DFT results

Q: What does optB86b-vdW on r²SCAN geometries give for dissolved Ni in VN (P-6m2) (rich limits set by the pure elements or spontaneous vacancies, ignoring other compounds) (remark: the same calculation in r2SCAN missed its lab check; this route is in doubt)?
A: The equilibrium activation energy of diffusion by N vacancies, from its most stable site (V-rich) is 4.32 eV and the equilibrium activation energy of diffusion by N vacancies, from its most stable site (N-rich) is 12.52 eV.

Task: estimate the r2SCAN meta-GGA result for solute Au atoms in NNb (P-6m2) (rich limits set by the pure elements or spontaneous vacancies, ignoring other compounds) (remark: this method missed its lab check; this route is in doubt).
Answer: equilibrium activation energy of diffusion by N vacancies, from its most stable site (Nb-rich) 7.48 eV and equilibrium activation energy of diffusion by N vacancies, from its most stable site (N-rich) 15.46 eV

Task: estimate the RPBE on r²SCAN geometries result for dissolved Au in TaN (P-6m2) (rich limits set by the pure elements or spontaneous vacancies, ignoring other compounds) (remark: the same calculation in r2SCAN missed its lab check; may not be converged with the cell's size; this route is in doubt).
Answer: equilibrium activation energy of diffusion by N vacancies, from its most stable site (Ta-rich) 8.77 eV and equilibrium activation energy of diffusion by N vacancies, from its most stable site (N-rich) 14.44 eV